Calculated properties

When the reaction OH* + tBuOH → OtBu* + H2O (surface group's replacement) on hydroxylated rutile SnO2(110) with 4.7 terminal OH and 4.7 bridging OH per nm² (surface cell area 1.29 nm²) is calculated with HSE06-D3(BJ)//r²SCAN+rVV10 (remark: not checked against measurements; sensitive to the slab's thickness), the energy of the separated products relative to the separated reactants is 0.04 eV.

We ran rev-vdW-DF2//r²SCAN+rVV10 on the removal of one surface atom as Au(g) on initially bare Au(111), after adsorbing 4.6 O per nm² (0.87 nm² cell) (remark: not checked against measurements; a rebuilt layer, which a real surface needn't reach; an upper bound) and found that its removal energy at the easiest site found, with any ligands taken from the surface is 3.47 eV.

When an O atom (bonded to 1 In and 3 Zn; 2.60 Å from the defect) at an O vacancy holding one H (charge -1; as H on metal; the missing O was bonded to 1 In and 3 Zn; nearest metals In at 1.5 Å, Zn at 1.8 Å, Zn at 1.9 Å, Zn at 2.2 Å and In at 3.3 Å) in amorphous ternary oxide containing indium and zinc in a mole ratio of 1 to 3 is calculated with r2SCAN (remark: not checked against measurements; a learned potential made the glass; it may ionize in a larger cell; metals trap two of the electrons, and in HSE06 such forms are almost never as stable as charge +1; without the cell's charged background, about 0.2 eV higher per unit of positive charge; with the core hole its sign may differ), the initial-state O 1s core-level shift (CLS) from the mean O binding energy in the defect-free film is 0.12 eV and the defect-induced initial-state shift in the O 1s binding energy of the same atom is -0.18 eV.

We ran r²SCAN+rVV10 with HSE06 band edges on Ir on Zn's site in ZnTe [F-43m] (remark: a charge may not be stable) and found that its highest stable charge state is 2 e and its lowest stable defect charge state is -2 e.

When TiI2* + H* → TiI* + HI* on Ti5Si3(0001) (Si/Ti termination) is calculated with r²SCAN+rVV10//rev-vdW-DF2 (remark: this method puts whole depositions too far uphill; run without spin, with rev-vdW-DF2's change with spin added; the program warned about an electronic state), the ΔE_rxn (species adsorbed separately) is 3.12 eV.

When chromium diffusing by the vacancy mechanism in Mo3Si [Pm-3n, No. 223] (replacing molybdenum, with a molybdenum-site vacancy as its partner) is calculated with r2SCAN (remark: not checked against measurements; activation energies built on it missed their lab check), the migration barrier in all three dimensions is 2.67 eV and the highest transition-state energy among the impurity hops, referenced to the ground-state impurity–vacancy complex is 2.45 eV.

When O-vacancy defect near the interface between HfO2 and GaN(0001) (3.5 Å inside the a-HfO2 layer, measured from interface 2 with the N-face (000-1) of GaN, site bonded to 4 Hf atoms) is calculated with TASK (remark: one site in one model; one charge is only metastable; includes a wider rearrangement of the stack; a nearby site is lower; a lower state of another sort isn't counted; not converged with the cell's size; a lower structure may be missing; the same calculation in HSE06 missed its lab check), the thermodynamic charge transition level ε(+2/+1) referenced to the GaN valence band maximum is 4.23 eV.

When Na on C's site in C [Fd-3m] (charge -2, spin 1/2, about C3v symmetry, nucleus: C with 4 C at 1.54 to 1.56 Å, 3.83 Å from the atom with the most spin, mean of 3 alike) is calculated with r²SCAN on HSE06 geometries, the atomic spin population (Voronoi partitioning) is 0.003 electrons.

When a rutile cell of 16 TiO2 formula units in which 1 Y and 1 Sb occupy Ti sites (most stable of the configurations tested, unstressed, monoclinic Cm, axes as in ideal rutile with a ≤ b) is calculated with PBEsol (remark: the same calculation in r2SCAN+rVV10 missed its lab check; the rutile cell can't hold a distortion that may lower it; functionals disagree on how polar it is; the cell is polar, so this may be a frozen ferroelectric's response; undoped rutile TiO2 comes out much too soft), the soft phonon frequency for polarization along a is 37 cm-1, the soft-mode frequency along the b axis is 37 cm-1, the c-axis soft-mode frequency is 103 cm-1, the fraction of the a-axis ionic permittivity due to the soft mode is 0.36, the fraction of the b-axis ionic permittivity due to the soft mode is 0.36 and the soft-mode dielectric strength normalised to the sum over all polar phonons (E ∥ c) is 0.12.

When an ordered monolayer of the amine C18H39N (R-NH2 → RNH2*, R = octadecyl) on clean (100) facet of ZrN (molecules packed at 3.82 per nm², 2 to a cell) is calculated with r²SCAN+rVV10 on rev-vdW-DF2 geometries (remark: not checked against measurements), the monolayer formation energy per molecule from the uncoated substrate and the vapor (negative values favorable) is -2.58 eV and the surface work function prior to functionalisation is 2.28 eV.

We ran r²SCAN+rVV10 on SiH2Cl2 on clean β-Si3N4(10-10) (0.76 intact molecules per nm²) (remark: at best metastable, as a reacted form is lower in r2SCAN+rVV10) and found that its total Bader charge summed over the adsorbate atoms, net of nuclear charge is 0.01 e and its vacuum level shift ΔE_vac due to adsorption is -0.58 eV.

We ran r2SCAN on an O atom (bonded to 1 In, 1 Ga and 1 Zn at 1.82 to 2.12 Å) in amorphous In-Ga-Zn oxide (In:Ga:Zn = 1:2:1) (defect-free, quenched sample 7) (remark: such values missed their lab check; a learned potential made the glass) and found that its C_Q (e²qQ/h) of ¹⁷O is 4.54 MHz and its quadrupolar asymmetry parameter ηQ is 0.35.

When the gas-phase ligand exchange via proton transfer MoBr4 + (CH3)3CNH2 → Mo((CH3)3CNH)Br3 + HBr is calculated with ωB97X-D3(BJ), the first reactant's reacting Mo–Br bond length is 2.36 Å, the Mayer bond order (MBO) of the reactive Mo–Br bond in the first reactant is 1.17, the Hirshfeld charge q_Mo in reactant 1 is 0.49 e, the H–N interatomic distance for the bond undergoing reaction in the second reactant is 1.02 Å and the Mayer bond order (MBO) of the reactive H–N bond in the second reactant is 0.99.

When an O atom (bonded to 3 In and 1 Zn at 2.05 to 2.37 Å) in amorphous In-Ga-Zn oxide (In:Ga:Zn = 5:1:6) (defect-free, quenched sample 5) is calculated with r2SCAN (remark: such values missed their lab check; a learned potential made the glass), the C_Q (e²qQ/h) of ¹⁷O is 2.18 MHz and the quadrupolar asymmetry parameter ηQ is 0.62.

When an isolated Ni adatom at a close-packed step edge of Cu(100) is calculated with RPBE, the relative energy of the lower-edge step site (terrace = 0) is -0.400 eV.

When the homogeneous gas reaction Nb(CH3O)5 + CH3 → Nb(CH3O)4(HCHO) + CH4 (abstraction route) is calculated with r²SCAN-D4//ωB97X-D3(BJ) (remark: the same calculation in ωB97M-V missed its lab check on activation energies), the 298 K activation enthalpy for the doublet channel measured from the separated-reactant asymptote is 22.5 kJ/mol.

We ran BEEF-vdW on rev-vdW-DF2 geometries on an ordered monolayer of the sulfonic acid C10H5F17O3S (R-SO3H → RSO3* + ½ H2, R = 1H,1H,2H,2H-perfluorodecyl) on clean Ta(110) (molecules packed at 3.26 per nm², 1 to a cell) (remark: not checked against measurements) and found that its monolayer formation energy per molecule from the uncoated substrate and the vapor (negative values favorable) is -3.20 eV and its surface work function prior to functionalisation is 5.00 eV.

When gaseous Cr(CO)5(PH3) (name: pentacarbonyl(phosphine)chromium) is calculated with r²SCAN-D4//ωB97X-D3(BJ) (remark: not checked against measurements; the double hybrid and the other functionals disagree), the VIE is 8.19 eV and the adiabatic IP is 7.95 eV.

We ran r2SCAN on BaF2 [Fm-3m] (fluorite-type structure, in tension along [110], other stresses relaxed) (remark: past the first instability in r2SCAN) and found that its deformation energy ΔE at 32.5% strain in tension is 255.6 meV atom⁻¹.

When the gas-phase reaction CH3CH2NCH2 → CH2NCH2 + CH3 is calculated with ωB97M-V//PBE0-D3(BJ) (remark: not checked against measurements), the enthalpy of reaction at 298 K is 324.9 kJ/mol.

When wurtzite-type GaN with lithium substituted on 4.17% and niobium on 4.17% of the cation sites (σ = 0, Ga44Li2Nb2N48 SQS (one configuration), lowest path found for P reversal of 48 f.u., no constraint on the path) is calculated with HSE06 on r²SCAN+rVV10 geometries, the calculated VBM–CBM gap (at the transition state) is 2.74 eV.

We ran LDA on a MgO/ZnO superlattice (rock salt, (110) orientation) (layering 1/1 (cation planes), stress-free, SG P4/mmm, pseudocubic frame with a ≤ b, single-domain, 0 K, clamped lattice) (remark: not checked against measurements; r2SCAN+rVV10 misses the rise in permittivity seen in real (Be,Mg)O films) and found that its orientationally averaged static dielectric constant is 15.2, its static dielectric constant perpendicular to the layers is 15.4, its static dielectric tensor component εaa is 15.4, its total (electronic + ionic) dielectric constant along b is 15.4 and its static permittivity parallel to the c axis is 14.8.

When the aqueous cleavage of the Ge-O bond of Ge(GeH3)3-OH (a cluster model of germanium) by HF2⁻ (associative pathway, 3 additional explicit waters, etchant concentration 1 mol/L) is calculated with LC-ωPBE-D3(BJ)/SMD//B3LYP-D4 (remark: this method missed its lab check), the relative free energy ΔG of the adduct IM1 at 25 °C (separated reactants taken as zero) is 43.7 kJ/mol and the Gibbs energy ΔG of the 2nd intermediate (addition complex) relative to the infinitely separated reactants at 25 °C is 30.6 kJ/mol.

When the reaction of CH3C(O)OOH with Si(OH)3(Si(GeH3)(SiH3)2) in water to give CH3COOH and Si(OH)3(OSi(GeH3)(SiH3)2) (undissociated species, c = 1 mol/L, pure H2O as implicit solvent only) is calculated with r²SCAN-D4/SMD//B3LYP-D4 (remark: checked against only a few measurements), the Gibbs free energy of reaction at 25 °C is -496.0 kJ/mol.